DFT results

When one Kr atom in amorphous HfAl2O5 (at one cell's lowest site, centred 2.09 Å from the nearest atom of the undisturbed glass, closest contact Kr to O 2.62 Å) is calculated with rev-vdW-DF2 on r²SCAN+rVV10 geometries (remark: not checked against measurements; a learned potential made the glass; bonds of the glass change), the ΔE_sol (free gas → dissolved state, negative if exothermic) is 2.90 eV.
When Cr_Al in Al3Ni2 (space group No. 164) (the lowest of the inequivalent sites) is calculated with PBEsol on r²SCAN geometries (remark: not checked against measurements), the solution energy of Cr relative to bulk Cr and bulk Al is 2.23 eV.
When Sb_N in Ta4N3 (space group No. 139) (vacancy-ordered rock-salt structure, the lowest of the inequivalent sites) is calculated with r2SCAN (remark: not checked against measurements; the ideal crystal is unstable in this method), the dissolution energy of Sb with bulk Sb and N2 as reference states is 10.06 eV.
We ran PBEsol on rescaled r²SCAN geometries on the V_Ta–Br complex in TaC (tantalum(IV) carbide) (space group No. 225) (Br next to 5 Ta and 9 C, host C displaced off the lattice sites, including the vacancy's formation, Br taken from HBr with release of H2, removed Ta referred to the pure element) (remark: not checked against measurements) and found that its E_sol (no ZPE) is 9.16 eV and its zero-point-corrected dissolution energy (zero-point term from r²SCAN) is 9.18 eV.
When a single interstitial W atom in a-Ti37Al27C36 (relaxed from the largest voids, mean over sites) is calculated with RPBE on r²SCAN geometries (remark: not checked against measurements; a learned potential made the glass; an estimate, as the glass settled further at some sites), the solution energy with bulk tungsten as the reference state is 0.98 eV.
When Pd_i in IrO2 (iridium(IV) oxide) (space group No. 136) is calculated with r2SCAN (remark: not checked against measurements), the E_sol(Pd) vs. bulk Pd is 5.26 eV.
When In_Al in RuAl (ruthenium monoaluminide) (space group No. 221) is calculated with r2SCAN (remark: not checked against measurements), the solution energy of In relative to bulk In and bulk Al is 2.05 eV.
When Co_Ni in Ni3Si (trinickel silicide) (space group No. 221) (rich limits set by the pure elements or spontaneous vacancies, ignoring other compounds) is calculated with r2SCAN (remark: not checked against measurements), the solution energy of Co under Ni-rich conditions, relative to bulk Co is 0.39 eV and the solution energy of Co under Si-rich conditions, relative to bulk Co is -0.19 eV.
We ran optB86b-vdW on r²SCAN geometries on Cr_Al in PtAl2 (platinum dialuminide) (space group No. 225) (rich limits set by the pure elements or spontaneous vacancies, ignoring other compounds) (remark: not checked against measurements) and found that its solution energy of Cr under Pt-rich conditions, relative to bulk Cr is 0.61 eV and its solution energy of Cr under Al-rich conditions, relative to bulk Cr is 1.93 eV.
We ran PBEsol on r²SCAN geometries on a single interstitial Zn atom in a-La2Si2O7 (charge +1, Fermi level at mid-gap, mean over cells' lowest sites) (remark: not checked against measurements; a learned potential made the glass; charge or spin leaves the guest in some cells) and found that its solution energy with bulk zinc as the reference state is 1.04 eV and its solution energy relative to a free Zn atom is -0.54 eV.
When a single interstitial In atom in a-Ni55W45 (relaxed from the largest voids, mean over sites) is calculated with PBEsol on r²SCAN geometries (remark: not checked against measurements; a learned potential made the glass), the solution energy with bulk indium as the reference state is 0.65 eV.
When Ge_N in WN (tungsten mononitride) (space group No. 221) is calculated with PBEsol on r²SCAN geometries (remark: not checked against measurements), the dissolution energy of Ge with bulk Ge and N2 as reference states is 4.74 eV.
We ran r2SCAN on an extra Ge atom in amorphous SiOₓ with x = 1.5 (charge 0, mean over cells' lowest sites) (remark: not checked against measurements; the glass is a bond-switching model) and found that its solution energy with bulk germanium as the reference state is 1.98 eV and its solution energy relative to a free Ge atom is -1.90 eV.
When an extra Rh atom in amorphous Zr2Al2O7 (charge +2, Fermi level at mid-gap, mean over cells' lowest sites) is calculated with r2SCAN (remark: not checked against measurements; a learned potential made the glass), the solution energy with bulk rhodium as the reference state is 2.45 eV and the solution energy relative to a free Rh atom is -2.95 eV.
When Na_Al in AlSc (space group No. 221) (rich limits set by the pure elements or spontaneous vacancies, ignoring other compounds) is calculated with PBEsol on r²SCAN geometries (remark: not checked against measurements), the solution energy of Na under Sc-rich conditions, relative to bulk Na is 0.97 eV and the solution energy of Na under Al-rich conditions, relative to bulk Na is 1.90 eV.
We ran r²SCAN+rVV10 on rescaled r²SCAN geometries on the V_W–H complex in WSi2 (tungsten silicide) (space group No. 139) (H next to 1 Si, including the vacancy's formation, H taken from H2 gas, removed W referred to the pure element) (remark: not checked against measurements; vacancy energies converge slowly with the cell's size in this crystal) and found that its E_sol (no ZPE) is 3.98 eV and its zero-point-corrected dissolution energy (zero-point term from r²SCAN) is 4.03 eV.